[RPBE] Si (silicon) (#227), ordered alloy with B on 1 of 32 Si sites, neutral Si31B cell of symmetry I-43m, in tension along [111], other stresses relaxed: true stress σ at a tensile strain of 1% = 1.60 GPa, true stress σ at a tensile strain of 2.5% = 3.98 GPa, true stress σ at a tensile strain of 5% = 7.77 GPa, true stress σ at a tensile strain of 7.5% = 11.3 GPa, true stress σ at a tensile strain of 10% = 14.3 GPa, true stress σ at a tensile strain of 12.5% = 16.7 GPa